DFT results

AuAg intermetallic (P-3m1)
functional: PBEsol
resistivity from phonons at 300 K (in the basal plane): 2.601 μΩ cm
resistivity from phonons at 300 K (along c): 3.750 μΩ cm
electron-phonon coupling constant λ: 0.194
electrons' mean free path at 300 K: 31.77 nm

AgV4GaC2 (silver vanadium gallium carbide) (P-6m2)
functional: r2SCAN
resistivity from phonons at 300 K (in the basal plane): 23.30 μΩ cm
resistivity from phonons at 300 K (along c): 62.36 μΩ cm
electron-phonon coupling constant λ: 0.295
electrons' mean free path at 300 K: 6.101 nm

NiCuYB2C (I-4m2)
functional: r2SCAN
resistivity from phonons at 300 K (in the basal plane): 28.00 μΩ cm
resistivity from phonons at 300 K (along c): 40.61 μΩ cm
electron-phonon coupling constant λ: 0.772
electrons' mean free path at 300 K: 4.162 nm

SrRu2As2 (strontium ruthenium arsenide) (I4/mmm)
functional: r2SCAN
resistivity from phonons at 300 K (in the basal plane): 37.22 μΩ cm
resistivity from phonons at 300 K (along c): 32.05 μΩ cm
electron-phonon coupling constant λ: 0.341
electrons' mean free path at 300 K: 6.928 nm

ScPt2Ga4 intermetallic (R-3m)
functional: r2SCAN
resistivity from phonons at 300 K (in the basal plane): 14.97 μΩ cm
resistivity from phonons at 300 K (along c): 21.17 μΩ cm
electron-phonon coupling constant λ: 0.276
electrons' mean free path at 300 K: 12.74 nm

Zr4C2SbS (P-6m2)
functional: r2SCAN
resistivity from phonons at 300 K (in the basal plane): 25.73 μΩ cm
electron-phonon coupling constant λ: 0.491
electrons' mean free path at 300 K: 6.737 nm

Ti2ZnNi3Al2 intermetallic (P-4m2)
functional: r2SCAN
resistivity from phonons at 300 K (in the basal plane): 53.51 μΩ cm
resistivity from phonons at 300 K (along c): 52.70 μΩ cm
electron-phonon coupling constant λ: 0.593
electrons' mean free path at 300 K: 2.788 nm

TiZrWN3 (titanium zirconium tungsten nitride) (P-6)
functional: r2SCAN
resistivity from phonons at 300 K (in the basal plane): 39.22 μΩ cm
resistivity from phonons at 300 K (along c): 54.06 μΩ cm
electron-phonon coupling constant λ: 0.442
electrons' mean free path at 300 K: 4.021 nm

NbO-type tungsten mononitride, (001) in-plane biaxial strain of +1%
functional: PBEsol
resistivity from phonons at 300 K (in the basal plane): 18.63 μΩ cm
resistivity from phonons at 300 K (along c): 18.07 μΩ cm
electron-phonon coupling constant λ: 0.539
electrons' mean free path at 300 K: 6.420 nm

Mg3Ca intermetallic (P63/mmc), same cell size and shape as Mg3Y
functional: PBEsol
resistivity from phonons at 300 K (in the basal plane): 10.66 μΩ cm
resistivity from phonons at 300 K (along c): 14.35 μΩ cm
electron-phonon coupling constant λ: 0.269
electrons' mean free path at 300 K: 11.58 nm

SrZn3Ag2 intermetallic (P6/mmm)
functional: r2SCAN
resistivity from phonons at 300 K (in the basal plane): 17.29 μΩ cm
resistivity from phonons at 300 K (along c): 10.78 μΩ cm
electron-phonon coupling constant λ: 0.540
electrons' mean free path at 300 K: 8.299 nm

MgLaCu2 intermetallic (P63/mmc)
functional: PBEsol
resistivity from phonons at 300 K (in the basal plane): 40.55 μΩ cm
resistivity from phonons at 300 K (along c): 66.77 μΩ cm
electron-phonon coupling constant λ: 0.697
electrons' mean free path at 300 K: 2.798 nm

TaMoC2 (tantalum molybdenum carbide) (P-6), same cell size and shape as TaNbC2
functional: r2SCAN
resistivity from phonons at 300 K (in the basal plane): 99.38 μΩ cm
resistivity from phonons at 300 K (along c): 119.5 μΩ cm
electron-phonon coupling constant λ: 0.998
electrons' mean free path at 300 K: 2.145 nm

SrNi2P2 (strontium nickel phosphide) (I4/mmm)
functional: r2SCAN
resistivity from phonons at 300 K (in the basal plane): 24.30 μΩ cm
resistivity from phonons at 300 K (along c): 64.19 μΩ cm
electron-phonon coupling constant λ: 0.612
electrons' mean free path at 300 K: 3.857 nm

AgIr2Cu intermetallic (P4/mmm)
functional: r2SCAN
resistivity from phonons at 300 K (in the basal plane): 19.65 μΩ cm
resistivity from phonons at 300 K (along c): 45.70 μΩ cm
electron-phonon coupling constant λ: 0.862
electrons' mean free path at 300 K: 2.700 nm

ZrTi2Cu intermetallic (P4/mmm)
functional: r2SCAN
resistivity from phonons at 300 K (in the basal plane): 57.14 μΩ cm
resistivity from phonons at 300 K (along c): 136.7 μΩ cm
electron-phonon coupling constant λ: 0.474
electrons' mean free path at 300 K: 2.726 nm

SrAg2Au2 intermetallic (I4/mmm)
functional: r2SCAN
resistivity from phonons at 300 K (in the basal plane): 18.44 μΩ cm
resistivity from phonons at 300 K (along c): 8.564 μΩ cm
electron-phonon coupling constant λ: 0.332
electrons' mean free path at 300 K: 13.69 nm

Ir2YLaB2N2 (P4mm)
functional: r2SCAN
resistivity from phonons at 300 K (in the basal plane): 34.33 μΩ cm
resistivity from phonons at 300 K (along c): 38.71 μΩ cm
electron-phonon coupling constant λ: 0.414
electrons' mean free path at 300 K: 10.89 nm

Cu2GaIn3 (P-4m2)
functional: r2SCAN
resistivity from phonons at 300 K (in the basal plane): 6.375 μΩ cm
resistivity from phonons at 300 K (along c): 6.762 μΩ cm
electron-phonon coupling constant λ: 0.387
electrons' mean free path at 300 K: 15.22 nm

RuRh2Al3 intermetallic (P4/mmm), same cell size and shape as RuCo2Al3
functional: r2SCAN
resistivity from phonons at 300 K (in the basal plane): 4.200 μΩ cm
resistivity from phonons at 300 K (along c): 3.542 μΩ cm
electron-phonon coupling constant λ: 0.148
electrons' mean free path at 300 K: 46.17 nm

NbV2Au3 (P4/mmm), on the lattice of NbV2Rh3
functional: PBEsol
resistivity from phonons at 300 K (in the basal plane): 14.45 μΩ cm
resistivity from phonons at 300 K (along c): 24.42 μΩ cm
electron-phonon coupling constant λ: 0.506
electrons' mean free path at 300 K: 5.092 nm

MoCu4 intermetallic (I4/mmm)
functional: PBEsol
resistivity from phonons at 300 K (in the basal plane): 6.101 μΩ cm
resistivity from phonons at 300 K (along c): 15.21 μΩ cm
electron-phonon coupling constant λ: 0.314
electrons' mean free path at 300 K: 15.42 nm

ScPd5Sb (scandium palladium antimonide) (P4/mmm), same cell size and shape as ScPd5As
functional: PBEsol
resistivity from phonons at 300 K (in the basal plane): 17.02 μΩ cm
resistivity from phonons at 300 K (along c): 11.68 μΩ cm
electron-phonon coupling constant λ: 0.125
electrons' mean free path at 300 K: 33.37 nm

Zr2CAs (P63/mmc), same cell size and shape as Ti2CAs
functional: PBEsol
resistivity from phonons at 300 K (in the basal plane): 26.41 μΩ cm
resistivity from phonons at 300 K (along c): 10.27 μΩ cm
electron-phonon coupling constant λ: 0.402
electrons' mean free path at 300 K: 7.428 nm

ZnZr3 intermetallic (P63/mmc)
functional: r2SCAN
remark: doubtful
resistivity from phonons at 300 K (in the basal plane): 121.0 μΩ cm
resistivity from phonons at 300 K (along c): 137.8 μΩ cm
electron-phonon coupling constant λ: 1.243
electrons' mean free path at 300 K: 1.014 nm

Y3AlN (yttrium aluminum nitride) (Pm-3m), +1.6% biaxial strain parallel to (111), zero out-of-plane strain
functional: r2SCAN
resistivity from phonons at 300 K (in the basal plane): 27.75 μΩ cm
resistivity from phonons at 300 K (along c): 27.41 μΩ cm
electron-phonon coupling constant λ: 0.228
electrons' mean free path at 300 K: 8.620 nm

ZrAlN2 (zirconium aluminum nitride) (I41/amd), same cell size and shape as NbAlN2
functional: PBEsol
resistivity from phonons at 300 K (in the basal plane): 8.740 μΩ cm
resistivity from phonons at 300 K (along c): 24.89 μΩ cm
electron-phonon coupling constant λ: 0.334
electrons' mean free path at 300 K: 12.46 nm

Nb3HfCN3 (P3m1)
functional: r2SCAN
resistivity from phonons at 300 K (in the basal plane): 56.99 μΩ cm
resistivity from phonons at 300 K (along c): 43.05 μΩ cm
electron-phonon coupling constant λ: 0.709
electrons' mean free path at 300 K: 3.271 nm

CaLaIr intermetallic (P3m1)
functional: PBEsol
remark: doubtful
resistivity from phonons at 300 K (in the basal plane): 60.28 μΩ cm
resistivity from phonons at 300 K (along c): 55.36 μΩ cm
electron-phonon coupling constant λ: 0.229
electrons' mean free path at 300 K: 10.23 nm

AlInCu2Ni2Ti2 (P-4m2), same cell size and shape as Ti2Pt2Cu2InAl
functional: r2SCAN
resistivity from phonons at 300 K (in the basal plane): 49.62 μΩ cm
resistivity from phonons at 300 K (along c): 63.52 μΩ cm
electron-phonon coupling constant λ: 0.375
electrons' mean free path at 300 K: 3.784 nm

Pt5InGa (P4/mmm)
functional: PBEsol
remark: doubtful
resistivity from phonons at 300 K (in the basal plane): 18.88 μΩ cm

HfZr3P2 (I4mm)
functional: r2SCAN
resistivity from phonons at 300 K (in the basal plane): 32.64 μΩ cm
resistivity from phonons at 300 K (along c): 58.34 μΩ cm
electron-phonon coupling constant λ: 0.597
electrons' mean free path at 300 K: 4.344 nm